wurtzite GaN with Ge on 6.25% of the cation sites and compensating vacancies on 2.08% of the cation sites (stress-free, one quasi-random Ga44Ge3N48 cell) was studied in LDA (remark: the same calculation in HSE06 missed its lab check), where its calculated band gap (counting any defect levels) equals 0.9 eV.

Within transition-state theory on HSE06-D3(BJ)//r2SCAN+rVV10, the reaction MoO2Br2 → MoO2Br* + Br* on amorphous Al₂O₃ with 7.2 OH per 100 Å² of surface (1.11 nm² periodic slab, gas held at 10 Pa) (remark: r2SCAN+rVV10 missed its lab check on sticking probabilities; includes a surface proton's move; one patch of a glass that a learned potential made; other bonds change too; the slab has a lower form; with estimated vibrations) is found to have a log10 of the rate constant of the reaction from the adsorbed state in s⁻¹ (250 °C) of 1.4.

Within r²SCAN, a Zn atom (bonded to 3 O; to 4 O without the defect; 1.81 Å from the defect) at an O vacancy (charge 0; the missing O was bonded to 1 In and 3 Zn; nearest metals Zn at 1.8 Å, Zn at 1.8 Å, Zn at 1.8 Å, In at 2.2 Å and Zn at 3.1 Å) in non-crystalline In-Zn oxide of metal composition In:Zn = 1:3 (remark: such values missed their lab check; a learned potential made the glass; includes a lasting rearrangement of the glass) is found to have a quadrupole coupling C_Q of ⁶⁷Zn of 16.5 MHz and a field-gradient asymmetry η of 0.60.

A Zn atom (bonded to 3 O and 1 H; to 4 O without the defect; 1.82 Å from the defect) at an O vacancy holding one H (charge +1; as H on metal; the missing O was bonded to 2 In and 2 Zn; nearest metals Zn at 1.8 Å, Zn at 1.9 Å, In at 2.0 Å, In at 2.6 Å and In at 3.7 Å) in non-crystalline In–Ga–Zn oxide with [In]:[Ga]:[Zn] = 4:2:3 was studied in HSE06 on r2SCAN geometries (remark: such values missed their lab check; a learned potential made the glass), where its quadrupole coupling C_Q of ⁶⁷Zn equals 21.7 MHz.